Computed values

r2SCAN+rVV10 run on MgZrSnO4 (C2/m, monoclinic) finished: crystallographic density D_x = 4.98 g/cm3, energy above the lowest-energy combination of other phases = 125 meV/atom, energy of cohesion = 6.02 eV/atom
DFT (r2SCAN) run on V3Co (Fm-3m) finished: highest magnetic moment on any atom = 1.32 μB, magnetization = 0.19 T, absolute value of the spin polarization at E_F = 25 %, magnetic energy difference ΔE = E_other − E_FM (lowest-energy other order) = 11.6 meV per magnetic atom
r2SCAN+U run on NiSc2O5 (C2/m, monoclinic) finished: atomic volume = 10.7 Å³ per atom
r2SCAN+rVV10 run on Th3AuAsSe (011) (Imm2, orthorhombic) finished: surface energy γ = 1.40 J/m2
DFT (r2SCAN) run on Hf4Ta5W10 (R3m, rhombohedral) finished: B_0 = 231 GPa
DFT (r2SCAN) run on Li8TiP4 (P4_2mc, tetragonal) finished: r2SCAN electronic dielectric constant = 6.97
DFT (r2SCAN) run on SrCaVWO6 (112) (P-1, triclinic) finished: surface energy γ = 1.36 J/m2
DFT (r2SCAN) run on SrCo2NbN3 (Cmcm, orthorhombic) finished: E_form = -0.68 eV/atom
r2SCAN+rVV10 run on BaSr3Ag4Bi4 (20-1) (C2/m, monoclinic) finished: surface energy γ = 0.68 J/m2
DFT (r2SCAN) run on ScNi2B (P6_222, hexagonal) finished: atomic volume = 12.0 Å³ per atom
DFT (r2SCAN) run on Na3TbHfO5 (C2/c) finished: crystallographic density D_x = 6.27 g/cm3, energy above the lowest-energy combination of other phases = 15 meV/atom
DFT (r2SCAN) run on Sc2CBr2 (P-3m1, trigonal) finished: atomic volume = 20.7 Å³ per atom